First-principles data

Ta(NMe2)5 adsorbed on θ-TaN(0001), with a full layer of NH in the places of the next N, molecular adsorption, coverage 1.12 nm⁻²
functional: r2SCAN+rVV10
remark: not checked against measurements; an idealized termination
E_slab+ads − E_slab − E_ads,free: -1.03 eV